crystal, space group, theory, remark, result
LaY2Fe2Ni7, C2, DFT-r2SCAN, -, calculated density 7.744 g/cm3; average nearest-neighbour interatomic distance 2.552 angstrom; lattice parameter along the a axis 8.900 angstrom; cell parameter along the b axis 4.923 angstrom; c lattice constant 8.750 angstrom; lattice angle β of the conventional cell 110.1 °
CaCdZnNAs, P2₁/m, DFT-r2SCAN, "doubtful: the cells may differ in a second way, such as a distortion that only some of them made, so their differences needn't come from the stated change", calculated density 5.720 g/cm3; average nearest-neighbour interatomic distance 2.235 angstrom; c lattice constant 7.322 angstrom
MgZn₅STe₂Se₃, Pm, DFT-HSE06, -, calculated density 4.858 g/cm3; average nearest-neighbour interatomic distance 2.477 angstrom; lattice parameter along the a axis 7.161 angstrom; cell parameter along the b axis 4.130 angstrom; c lattice constant 10.12 angstrom; lattice angle β of the conventional cell 90.19 °
MgCdHf2Ti2O10, Cm, DFT-r2SCAN, -, calculated density 6.065 g/cm3; average nearest-neighbour interatomic distance 1.961 angstrom; lattice parameter along the a axis 10.17 angstrom; cell parameter along the b axis 3.854 angstrom; c lattice constant 10.47 angstrom; lattice angle β of the conventional cell 90.41 °